Calculated properties

TaRuFeAl intermetallic (F-43m), (110)-oriented surface, film thickness 4.2 Å by PBEsol (remark: doubtful) -> specific surface energy 2.77 J/m^2
Cu₂AsCl (P3m1), (11-20)-oriented surface, film thickness 10.0 Å by PET-OMat-S (machine-learned potential) -> specific surface energy -0.07 J/m^2
CsCo₂S₂ (cesium cobalt sulfide) (I4/mmm), (101)-oriented surface, film thickness 10.7 Å by PBEsol -> specific surface energy 0.58 J/m^2
HfPdIn intermetallic (P-62m), (10-10)-oriented surface, film thickness 19.7 Å by r2SCAN -> specific surface energy 1.76 J/m^2
TaZn8 (I4/mmm), (100) surface, 4.1 Å film by PBEsol -> specific surface energy 1.27 J/m^2
Ta₂Mo intermetallic (I4/mmm), (110)-oriented surface, film thickness 11.3 Å by PBEsol -> specific surface energy 2.80 J/m^2
HfZrMo intermetallic (I4mm), (100)-oriented surface, film thickness 6.7 Å by HSEsol (remark: doubtful: it includes the strain energy of another functional's geometry) -> specific surface energy 2.21 J/m^2
SrLaCu₂As₂ (strontium lanthanum copper arsenide) (P-3m1), (11-20)-oriented surface, film thickness 6.2 Å by HSE06 (remark: doubtful: it includes the strain energy of another functional's geometry) -> specific surface energy 1.04 J/m^2
CsPtF₆ (cesium platinum fluoride) (R-3m), (11-20)-oriented surface, film thickness 8.0 Å by HSEsol+SOC (remark: doubtful: it includes the strain energy of another functional's geometry) -> specific surface energy 0.07 J/m^2
V2IrTe6 (C2/m), (010) surface, 7.9 Å film by MACE-MPA-0 (machine-learned potential) -> specific surface energy 0.56 J/m^2
YAuSi (P-6m2), (11-20) surface, 8.5 Å film by r2SCAN -> specific surface energy 1.51 J/m^2
GaCdNO (Pca2₁), (100)-oriented surface, film thickness 11.6 Å by r2SCAN -> specific surface energy 1.29 J/m^2
ScZrSe (scandium zirconium selenide) (P4/nmm), (100)-oriented surface, film thickness 11.3 Å by PBEsol -> specific surface energy 1.40 J/m^2
ZrNi₃Ge₂ (zirconium nickel germanide) (P6₃/mmc), (10-10)-oriented surface, film thickness 3.4 Å by r2SCAN+rVV10 (remark: doubtful: it includes the strain energy of another functional's geometry) -> specific surface energy 2.05 J/m^2
Ti₂TaSiC₄ (P3m1), (11-20)-oriented surface, film thickness 6.5 Å by PBEsol -> specific surface energy 2.04 J/m^2
Cs₂ThI₆ (cesium thorium iodide) (P-3m1), (0001)-oriented surface, film thickness 6.8 Å by HISS (remark: doubtful: it includes the strain energy of another functional's geometry) -> specific surface energy 0.02 J/m^2
Y₅PtZn₄ intermetallic (P4/mmm), (110)-oriented surface, film thickness 5.0 Å by HSE06 (remark: doubtful: it includes the strain energy of another functional's geometry) -> specific surface energy 1.19 J/m^2
WSi₂C₃ (Imm2), (010)-oriented surface, film thickness 9.6 Å by HISS (remark: doubtful: it includes the strain energy of another functional's geometry) -> specific surface energy 1.32 J/m^2
Rb2PdH4 (P42/mnm), (100) surface, 5.8 Å film by r2SCAN -> specific surface energy 0.21 J/m^2
β-NaFeO2-type zinc germanium nitride, (010)-oriented surface, film thickness 12.8 Å by vdW-DF-cx (remark: doubtful: it includes the strain energy of another functional's geometry) -> specific surface energy 2.04 J/m^2
SrSnS₂ (strontium tin sulfide) (Pmn2₁), (110)-oriented surface, film thickness 11.7 Å by HSE06 (remark: doubtful: it includes the strain energy of another functional's geometry) -> specific surface energy 0.63 J/m^2
GaAlN₂ (gallium aluminum nitride) (Pna2₁), (010)-oriented surface, film thickness 6.3 Å by PBEsol -> specific surface energy 2.13 J/m^2
IrRh2CoAl4 (R-3m), (10-10) surface, 3.6 Å film by HSE06 (remark: doubtful: it includes the strain energy of another functional's geometry) -> specific surface energy 2.21 J/m^2
MgZn2Se3 (I-4m2), (100) surface, 10.1 Å film by r2SCAN+D3(BJ) -> specific surface energy 0.60 J/m^2
Mg₅Y intermetallic (P4/mmm), (101)-oriented surface, film thickness 10.0 Å by HSE06 (remark: doubtful: it includes the strain energy of another functional's geometry) -> specific surface energy 0.91 J/m^2
In₂Ga₃P₅ (indium gallium phosphide) (I-4m2), (100)-oriented surface, film thickness 7.9 Å by PET-OMat-S (machine-learned potential) -> specific surface energy 0.64 J/m^2
Sc₅In₂Al intermetallic (I4/mmm), (100)-oriented surface, film thickness 6.7 Å by MACE-MPA-0 (machine-learned potential) -> specific surface energy 1.08 J/m^2
CePdP (cerium palladium phosphide) (P6₃/mmc), (11-20)-oriented surface, film thickness 6.2 Å by PBEsol -> specific surface energy 1.52 J/m^2
NbRu₂RhAl₂ intermetallic (P4mm), (110)-oriented surface, film thickness 4.3 Å by MACE-MPA-0 (machine-learned potential) -> specific surface energy 1.99 J/m^2
potassium cuprate(III) (Cmcm), (100)-oriented surface, film thickness 6.7 Å by GAM (remark: doubtful: it includes the strain energy of another functional's geometry) -> specific surface energy 0.29 J/m^2
Al5AsSb4 (Imm2), (100) surface, 8.6 Å film by HSE12s+SOC (remark: doubtful: it includes the strain energy of another functional's geometry) -> specific surface energy 0.65 J/m^2
SnIn₂PdPt₂Y₃ (Amm2), (010)-oriented surface, film thickness 6.6 Å by optB88-vdW (remark: doubtful: it includes the strain energy of another functional's geometry) -> specific surface energy 1.60 J/m^2